r2SCAN meta-GGA predicts that hexagonal AuNiSr2As2 (space group P-6m2) has a ratio of absorption cross-section to particle volume for a small sphere suspended in water at wavelengths of 400 to 700 nm of 17 μm²/μm³ and a ratio of absorption cross-section to particle volume for a small sphere suspended in water at wavelengths of 700 to 1350 nm of 8.6 μm²/μm³.
r2SCAN meta-GGA predicts that orthorhombic Au2ScSi (space group Cmcm) has a ratio of absorption cross-section to particle volume for a small sphere suspended in water at wavelengths of 400 to 700 nm of 12 μm²/μm³ and a ratio of absorption cross-section to particle volume for a small sphere suspended in water at wavelengths of 700 to 1350 nm of 4.9 μm²/μm³.